We ran LDA on r²SCAN+rVV10 geometries on Ce(Hf) substitutional point defect at the 180° domain wall with (100) wall plane in FE orthorhombic Pca2_1 HfO<sub>2</sub> (tetragonal mode preserved across the wall, polar layers in registry, charge state 0, defect at (0, 0, 0) in the nonpolar parent cell, one defect per 51 Å² of wall) (remark: not checked against measurements) and found that its absolute domain-to-domain energy difference of the defect is 0.003 eV.
We ran DFT-HSE06 on arsenic incorporated on the silicon sublattice neighboring boron incorporated on the silicon sublattice (As<sub>Si</sub>–B<sub>Si</sub>) in alpha-quartz silica (space group P3<sub>2</sub>21) (charge +1, spin 1/2, about C1 symmetry, nucleus: As with 4 O at 1.66 to 1.68 Å, part of the defect, 3.92 Å from the atom with the most spin) (remark: HSE06, which gave the structure, may spread the hole too far) and found that its ⁷⁵As NQCC is -36.3 MHz, its η<sub>Q</sub> is 0.61 and its Voronoi spin population of the atom is -0.001 electrons.
We ran r²SCAN+rVV10//rev-vdW-DF2 on cyclo[CCHCHCHCHCH]* → cyclo[CCCHCHCHCH]* + H* on Mo(321) (remark: the same calculation in rev-vdW-DF2 missed its lab check) and found that its E<sub>TS</sub> − E<sub>IS</sub>, with the adsorbed reactant as initial state is 0.54 eV.
We ran RPBE on the bcc Ta(110) / C11b MoSi2(110) junction (listed bottom to top, common cell with 7:3 surface unit cells, peak strain 1.6%, successive crystals' close-packed directions rotated 6°) (remark: the same calculation in r2SCAN missed its lab check; an idealized interface) and found that its work of adhesion between lower Ta and upper MoSi<sub>2</sub> is 3.84 J m-2.
When the etch step (*O)(*Si)(*SiH)SiH + H(g) → (*Si)(*SiH)SiH2 + *O• (H• breaking the Si-O back bond, from the Si side; O inserted in one of its back bonds) on Si(100)-(2×1):H with one H per dimer atom (cell area 1.18 nm²) is calculated with r²SCAN+rVV10 (remark: not checked against measurements; other bonds change too), the energy of reaction (infinitely separated reactants to product) is -0.42 eV.
When an O vacancy in amorphous InGaZnO4 (cooled at 3 K/ps) (168-atom sample no. 8) is calculated with HSE06 + transition-state theory with r²SCAN prefactors (remark: a learned potential made the glass; not checked against measurements; corrected for the glass's own relaxation), the activation energy of the defect's diffusivity at charge +2, 100 to 400 °C is 1.62 eV and the log10 of the diffusion pre-exponential factor D<sub>0</sub> in cm²/s, charge state +2, 100 to 400 °C is -1.7.
When ring-C5 adsorbed on Rh(111) (ring-C5: a ring of bare carbon atoms) is calculated with rev-vdW-DF2, the shortest C–Rh bond length between adsorbate and surface is 2.00 Å and the max. C-C bond length (adsorbate) is 1.54 Å.
We ran RPBE//rev-vdW-DF2 on MoOCl2 adsorbed on Si-terminated hexagonal MoSi2(10-11) (remark: the same calculation in rev-vdW-DF2 missed its lab check) and found that its binding energy to the surface (negative if bound) is -2.69 eV and its formation energy referenced to solid Mo and gas-phase HCl, H<sub>2</sub>O and H<sub>2</sub> is -2.11 eV.
We ran DFT-HSE06 on a dangling bond on an N atom bonded to two Si, near the Si<sub>2</sub>N<sub>2</sub>O–Si(001) interface (at a depth of 4.7 Å in amorphous Si<sub>2</sub>N<sub>2</sub>O from interface 2) (remark: one site in one model) and found that its total spin moment in charge state -1 is 0.00 Bohr magnetons, its shortest bond length of the N atom, to Si, charge state -1 is 1.618 Å and its IAO partial charge on N (charge state -1) is -1.18 e.
We ran r²SCAN+rVV10 on a short-circuited Ru(0001)/Hf<sub>0.5</sub>Zr<sub>0.5</sub>O<sub>2</sub>(111)/Ru(0001) capacitor with a polar Pca2_1 film (6 cation planes thick, ordered alloy, hcp Ru strained to fit the film, abrupt single-domain model, polarization counted from cubic fluorite, with W in place of all the outermost cations and 1 O added for each outermost cation at its top interface, polarized away from the top interface, planes counted from the interface that the polarization points away from) (remark: not checked against measurements; the film became distorted at an interface) and found that its plane-resolved DOS at E = E<sub>F</sub> in cation plane no. 1 is 0.99 per eV per cation, its plane-resolved DOS at E = E<sub>F</sub> in cation plane no. 2 is 0.012 per eV per cation, its plane-resolved DOS at E = E<sub>F</sub> in cation plane no. 3 is 0.00054 per eV per cation, its plane-resolved DOS at E = E<sub>F</sub> in cation plane no. 4 is 0.00033 per eV per cation, its plane-resolved DOS at E = E<sub>F</sub> in cation plane no. 5 is 0.0058 per eV per cation and its plane-resolved DOS at E = E<sub>F</sub> in cation plane no. 6 is 0.11 per eV per cation.
We ran HISS on V_O with added N near the a-Al<sub>2</sub>O<sub>3</sub>/a-InGaZnO<sub>4</sub> interface (at a depth of 1.4 Å in amorphous Al<sub>2</sub>O<sub>3</sub> from interface 2) (remark: one site in one model; a nearby site is lower; a lower state of another sort isn't counted; a lower structure may be missing; not checked against measurements) and found that its reaction energy of passivation with N<sub>2</sub> as the atomic reservoir, E<sub>F</sub> at midgap of amorphous InGaZnO<sub>4</sub> (negative if exothermic) is 3.31 eV and its passivation reaction energy with NH<sub>3</sub> as source and 3/2 H<sub>2</sub> as by-product, E<sub>F</sub> at mid-gap of amorphous InGaZnO<sub>4</sub> (negative if exothermic) is 4.54 eV.
We ran harmonic transition-state theory on rev-vdW-DF2 on the reaction CH3OH* → CH3O* + H* on Ni/Si-terminated NiSi(010) (axes b < a < c) (remark: this method missed its lab check on barriers) and found that its log10 k<sub>fwd</sub> (s⁻¹) at 200 °C is 12.6, its log10 k<sub>fwd</sub> (s⁻¹) at 300 °C is 12.7, its log10 k<sub>fwd</sub> (s⁻¹) at 400 °C is 12.7, its log10(k<sub>rev</sub>/s⁻¹) at 300 °C, per site at unit coverages is 3.5 and its log10 of the reactive uptake coefficient per gas-surface collision at T = 300 °C is 0.0.
We ran r²SCAN+rVV10//rev-vdW-DF2 on the TiSi(210) surface reaction CH<sub>3</sub>* → CH<sub>2</sub>* + H* (Si-terminated slab, cell edges b < c < a) (remark: not checked against measurements) and found that its surface reaction energy ΔE, each adsorbate in its own cell is 0.00 eV.
We ran DFT-r2SCAN on nitrogen incorporated on the silicon sublattice (N<sub>Si</sub>) in zinc blende Si<sub>0.5</sub>Ge<sub>0.5</sub> (an ordered alloy, charge 0, Td symmetry, atom: the defect's N, with 4 Ge as neighbours) (remark: the cell may be too small; may depend on the cell's size and k-points) and found that its largest wavenumber from the one-atom partial Hessian (rest of the lattice frozen) is 356 cm⁻¹, its Einstein wavenumber along the intermediate principal axis (all other atoms fixed) is 356 cm⁻¹ and its Einstein-oscillator wavenumber ν̃_E for one atom vibrating along its axis of smallest force constant in an otherwise rigid lattice is 356 cm⁻¹.
When bis(ethylcyclopentadienyl)ruthenium adsorbed on a full inhibitor layer of bis(dimethylamino)dimethylsilane (bound by SiMe2(NMe2)2 → SiC6H17N2* + ½ H2; 1.9 per nm²) on clean (0001) facet of Ru (1.57 nm² supercell, gas pressure 10 Pa) is calculated with transition-state theory on r²SCAN+rVV10 (remark: not checked against measurements; with estimated vibrations), the log10 of the equilibrium fractional coverage by the intact molecule at 250 °C, ignoring reactions is -7.6.
When the reaction iPrOH → C3H7O* + H* (by C-H scission, with the H going to the surface's N; iPrOH = isopropanol) on bare TiN(100) (1.16 nm² cell) is calculated with optB88-vdW//r²SCAN+rVV10 (remark: not checked against measurements; its electronic state is in doubt), the E(adsorbed products) − E(separated reactants) is 0.24 eV.